DFT results

PBEsol on rescaled r2SCAN geometries run on Os in #194, free-standing 0.41 nm thick (11-20) film, 3 atomic layers, 300 K, current along [0001] (remark: not checked against measurements; functionals differ widely on its moments) finished: width-normalized ballistic conductance = 8.24 G₀/nm, G_ballistic/A = 1.56 ×10¹⁵ S/m², bulk-normalized ballistic conductance per area = 1.08, conductivity normalised by its bulk value at the same constant τ = 0.537
PBEsol on rescaled r2SCAN geometries run on Ir in #225, free-standing 0.67 nm thick (111) film, 3 atomic layers, with 7.8 O atoms/nm² adsorbed in an ordered layer on the top face, 300 K, current along [10-1] (remark: not checked against measurements; functionals differ widely on its moments) finished: ballistic conductance per unit width at E − E_F = -0.2 eV = 12.5 G₀/nm, ballistic conductance per unit width at E − E_F = -0.1 eV = 13.1 G₀/nm, ballistic conductance per unit width at E − E_F = +0.1 eV = 14.3 G₀/nm, ballistic conductance per unit width at E − E_F = +0.2 eV = 11.6 G₀/nm
r²SCAN run on Al₃Sc in #221, free-standing 1.18 nm thick (111) film, 5 atomic layers, with 3.5 H atoms/nm² adsorbed in an ordered layer on the top face, 300 K, current along [10-1] (remark: not checked against measurements) finished: width-normalized ballistic conductance = 4.97 G₀/nm, G_ballistic/A = 0.327 ×10¹⁵ S/m², bulk-normalized ballistic conductance per area = 0.572, conductivity normalised by its bulk value at the same constant τ = 0.307, ballistic conductance normalised by that of the bare film for the same transport direction = 0.961
PBEsol on rescaled r2SCAN geometries run on Au in Fm-3m, free-standing 1.43 nm thick (111) film, 6 atomic layers, 300 K, current along [10-1] (remark: not checked against measurements) finished: ballistic conductance per unit width at E − E_F = -0.2 eV = 16.5 G₀/nm, ballistic conductance per unit width at E − E_F = -0.1 eV = 16.7 G₀/nm, ballistic conductance per unit width at E − E_F = +0.1 eV = 17.2 G₀/nm, ballistic conductance per unit width at E − E_F = +0.2 eV = 17.5 G₀/nm